Computed values

Compound  Symmetry  System  Functional  Remark  Result
indium zinc oxide (amorphous, 5 In per 1 Zn)  -  In atom (with a share of the trapped electrons; neighbours O at 2.14, 2.25, 2.26 and 2.27 Å; nearest metal In at 3.03 Å; 3.35 Å from the defect) at interstitial H (charge -1; as a hydroxyl; nearest metals Zn at 2.5 Å, In at 2.6 Å, In at 2.6 Å, In at 2.7 Å and In at 3.1 Å)  r2SCAN  not checked against measurements; a learned potential made the glass; it may ionize in a larger cell; metals trap two of the electrons, and in HSE06 such forms are almost never as stable as charge +1; includes a lasting rearrangement of the glass; without the cell's charged background, about 0.2 eV higher per unit of positive charge; with the core hole its sign may differ  initial-state In 1s binding-energy shift (relative to its element's mean in the defect-free film) 0.47 eV; initial-state In 1s binding-energy shift (relative to the same atom without the defect) 0.38 eV
cubic Y2O3  Ia-3  Ge on Y's site next to a vacancy of O, in its lowest form at each charge  r2SCAN  not checked against measurements  relaxation volume (charge +1, Fermi level at the valence band top) -6.3 Å³; relaxation volume (charge +1, Fermi level at the conduction band bottom) -1.9 Å³; slope of the formation energy with tensile biaxial strain in the (001) plane (charge +1, Fermi level at the valence band top, minimum over orientations) 13 meV/%; slope of the formation energy with tensile biaxial strain in the (001) plane (charge +1, Fermi level at the valence band top, maximum over orientations) 82 meV/%; slope of the formation energy with tensile strain under uniaxial stress along [110] (charge +1, Fermi level at the valence band top, minimum over orientations) -15 meV/%; slope of the formation energy with tensile strain under uniaxial stress along [110] (charge +1, Fermi level at the valence band top, maximum over orientations) 55 meV/%
Al2SbAs  P-4m2  Bi on Al's site, an ordered alloy  G0W0@r2SCAN + r2SCAN+rVV10 relaxation energies  spin-orbit coupling matters here, and is left out; not converged with the cell's size; not checked against measurements  transition level above valence band (+1/0) 0.70 eV
a single Ti adatom on Rh(110)  -  -  transition-state theory on PBEsol  the same calculation in r2SCAN+rVV10 missed its lab check on barriers; the adatom is metastable, as it's lower once it enters or rearranges the surface; only a scale, as the barrier is under 3 kT  rate per path of hopping in the easiest direction (100 °C) 1.1e+11 s⁻¹; rate per path of hopping in the easiest direction (250 °C) 2.3e+11 s⁻¹; rate per path of hopping in the easiest direction (400 °C) 3.6e+11 s⁻¹
reaction Ru(cymene)(tmm)* + O* → Ru(cyclo[C(C(CH3)2)CHCHC(CH3)CHCH])(tmm)* + OH* on Ru(0001) precovered with 7.5 O per nm²  -  1.59 nm² cell, cymene: p-cymene, tmm: trimethylenemethane  harmonic transition-state theory on optB88-vdW//rev-vdW-DF2  the same calculation in rev-vdW-DF2 missed its lab check on clean surfaces' barriers; may be too fast, as any rise to the separated fragments isn't counted  log10 of the forward rate constant in s⁻¹ (200 °C, per site at unit coverages) 2.0; log10 of the forward rate constant in s⁻¹ (300 °C, per site at unit coverages) 4.0; log10 of the forward rate constant in s⁻¹ (400 °C, per site at unit coverages) 5.5
a shorted capacitor of polar (Pca21) HfO2 (111) between Ru(0001) electrodes  -  6 cation planes thick, hcp Ru strained to fit the film, abrupt single-domain model, polarization counted from cubic fluorite, polarized from bottom to top, with one O vacancy just above cation plane 5 from the bottom (by its place in the cubic fluorite), on a site that is fourfold in the bulk, one per 45 Å², neutral cell  r2SCAN+rVV10  not checked against measurements; includes a slide or shear of the stack  vacancy formation energy (relative to O2 at 0 K, uncorrected) 6.35 eV
(111) surface of CdF2  -  reaction Cd* + 2 F* + SiH4(g) → Cd vacancy + CdHF(g) + SiH3F(g) at a top Cd atom (originally bonded to 7 F), in-plane supercell area: 1.50 nm2  ωB97M-V//r2SCAN+rVV10  r2SCAN+rVV10 missed its lab check on which materials etch  overall reaction energy per atom removed 3.51 eV
Si  -  nitrogen–nickel complex (N(Si)–Ni(i)), spin state with total moment 0 μB for defect charge +1 and 1 μB for defect charge 0, metastable form of the defect at charge 0  DD-r2SCAN  other motions may carry the capture; such barriers missed their lab check, and real ones can be far lower  Marcus capture barrier (electron capture at charge +1) 0.31 eV
polar orthorhombic (Pca21) ZrO2 with Zn on 3.12% of the cation sites and compensating vacancies on 1.56% of the O sites  -  clamped to the polar phase's (111) plane at +2% biaxial strain, in its own lowest orientation, one quasi-random Zr31ZnO63 cell  PBEsol  not checked against measurements  calculated band gap (counting any defect levels) 3.48 eV
RuSi  Pm-3m, no. 221  In impurity, Δμ_i ≤ 0 and vacancy E_f ≥ 0 as the only bounds on the rich limits, no limits from other compounds  optB86b-vdW on r2SCAN geometries  not checked against measurements  equilibrium activation energy of diffusion as an interstitial, from its most stable site (Ru-rich) 9.26 eV; equilibrium activation energy of diffusion as an interstitial, from its most stable site (Si-rich) 8.65 eV
S-covered Nb(110) at a coverage of 3.3 S atoms/nm², starting from the clean surface  -  reaction H2S(g) → S(surface) + H2(g), in-plane supercell area: 0.92 nm2  RPBE//r2SCAN+rVV10  r2SCAN+rVV10 missed its lab check  mean reaction energy (from zero up to this coverage) -2.94 eV
CdSe  F-43m, no. 216  fully relaxed (111)[1-10] shear deformation  r2SCAN  -  strain energy (at 1.4% shear strain) 0.2 meV/atom; strain energy (at 3.5% shear strain) 1.2 meV/atom; strain energy (at 7% shear strain) 4.7 meV/atom; strain energy (at 10.5% shear strain) 10.5 meV/atom; strain energy (at 14% shear strain) 18.2 meV/atom; strain energy (at 17.5% shear strain) 27.7 meV/atom
non-crystalline In–Ga–Zn oxide with [In]:[Ga]:[Zn] = 5:1:3  -  O atom (bonded to 2 In and 1 Ga at 1.81 to 2.16 Å), no defects, quench #5  r2SCAN with semicore states  such values missed their lab check; a learned potential made the glass  quadrupole coupling C_Q of ¹⁷O 5.29 MHz
the reaction Mo(PhEt)2* + O* → Mo(cyclo[C(CHCH3)CHCHCHCHCH])(PhEt)* + OH* on Mo(321) precovered with 7.8 O per nm²  -  1.67 nm² cell, PhEt: ethylbenzene  r2SCAN+rVV10//rev-vdW-DF2  the same calculation in rev-vdW-DF2 missed its lab check on clean surfaces' barriers; the barrier may be far too high, as the path may not begin at the reactant's lowest pose; the clean surface was searched harder than the layer; only an estimate, as no saddle converged; it binds differently on the clean surface; the clean surface's cell may differ in width  energy of the transition state less that on the clean surface, both relative to the gas 4.37 eV
non-crystalline In–Ga–Zn oxide with [In]:[Ga]:[Zn] = 3:1:1  -  12 non-hydroxyl O atoms (those within 4 Å of the defect) at interstitial H (charge -1; as a hydroxyl; nearest metals Zn at 2.6 Å, In at 2.9 Å, In at 2.9 Å, Ga at 3.0 Å and In at 3.1 Å)  r2SCAN  not checked against measurements; a learned potential made the glass; it may ionize in a larger cell; metals trap two of the electrons, and in HSE06 such forms are almost never as stable as charge +1; without the cell's charged background, about 0.2 eV higher per unit of positive charge  mean initial-state O 1s binding-energy shift (relative to the same atoms without the defect) -0.07 eV
S substituting for Si at the metastable coincidence interface between tetragonal MoSi2(110) and O-terminated α-quartz SiO2(0001)  -  substitution at the most open Si site, coverage one solute per 1.59 nm², 9 and 7 surface cells matched, relative rotation 19°, SiO2 strained 4.4% and 4%  r2SCAN  not checked against measurements; an idealized interface, with no sites tried inside the SiO2; the partner has distorted; the clean interface may be only metastable; the host has moments that may be an artifact  segregation energy from a substitutional site in bulk MoSi2 (negative if bound) -2.49 eV